Within DFT (PBEsol), Sc2SbSe (Pmmn) is found to have a volume of 22 A^3/atom.